First-principles data

C11H10ClN3O (space group P-1) by r²SCAN+rVV10 => mean atomic volume 9.8 Å3/atom
CrPd5Cu4 (space group P4/mmm) by r2SCAN meta-GGA => N_3d(EF) of Cr in states/(eV·Cr atom) 1.25, N_4d(EF) of Pd in states/(eV·Pd atom) 0.30, N_3d(EF) of Cu in states/(eV·Cu atom) 0.17